We ran r2SCAN+rVV10 on C1 La8 S3 Se4 (R-3m) and found that its intraband plasma frequency is 2.62 eV, its root-mean-square Fermi velocity is 3.87 ×10⁵ m/s, its bulk resistivity × electron mean free path is 30.5 ×10⁻¹⁶ Ω m², its smallest principal plasma frequency is 2.52 eV, its maximum plasma energy ħω_p is 2.68 eV and its ρλ along the most favorable axis is 29.9 ×10⁻¹⁶ Ω m².
When Al2 Rh3 Y1 (P6/mmm) is calculated with r2SCAN meta-GGA, the C11 is 259 GPa, the C12 is 79.0 GPa, the C13 is 118 GPa, the C33 is 270 GPa and the C44 is 79.1 GPa.
When Bi1 La1 O8 V2 (I-4m2) is calculated with r2SCAN meta-GGA, the hole eff. mass (ab plane) is 2.8 m_0 and the c-axis hole mass mh,c is 1.1 m_0.
We ran r2SCAN meta-GGA on La4In2O (I4/mmm) and found that its imaginary dielectric function ε2 (interband only) at 0.5 eV is 46, its imaginary dielectric function ε2 (interband only) at 0.75 eV is 46, its imaginary dielectric function ε2 (interband only) at 1 eV is 26, its imaginary dielectric function ε2 (interband only) at 1.25 eV is 23, its imaginary dielectric function ε2 (interband only) at 1.5 eV is 19 and its imaginary dielectric function ε2 (interband only) at 2 eV is 15.